Simulation summary

[GGA-PBEsol] Ti₄VCN₄ [No. 71]: formation energy = -1.64 eV per atom
[PET-OMat-S (machine-learned potential)] Na₃AgI₄ [No. 215]: shear modulus (Hill average) = 2.14 GPa, Young's modulus (Hill average) = 6.10 GPa, highest zone-centre vibration of the computed cell = 151.9 cm⁻¹, energy of mixing from AgI and NaI in the F-43m structure = 3.644 meV/atom